Nb6MnPd [No. 200] | DFT-r2SCAN | E_form: -0.09 eV per atom
CsLu(AsO4)F [No. 33] | HSEsol | computed smallest direct band-gap energy E_g,dir: 6.15 eV | mass density: 5.32 g/cm³ | signed distance to the hull of all other phases (positive above): -17 meV atom⁻¹
ZnScNb2N5 [No. 12] | DFT-r2SCAN | mass density: 5.67 g/cm³ | signed distance to the hull of all other phases (positive above): 109 meV atom⁻¹ | atomization energy per atom: 5.79 eV per atom | electronic DOS g(E_F): 0.13 per eV per atom
Sr2TiVN4 [No. 99] | DFT-r2SCAN | bulk elastic modulus: 132 GPa
Li4Nb4WMo4B27 [P31m] | DFT-r2SCAN | mass density: 6.01 g/cm³ | atomization energy per atom: 6.30 eV per atom | electronic DOS g(E_F): 0.08 per eV per atom
Ti2FeSb3 [No. 194] | DFT-r2SCAN | E_form: -0.34 eV per atom
BaGeO2(SO4) [P21/m] | DFT-r2SCAN | average volume per atom: 13.8 Å³/atom
SrCaRu4As4 [No. 65] | DFT-r2SCAN | computed bandgap energy: 0.00 eV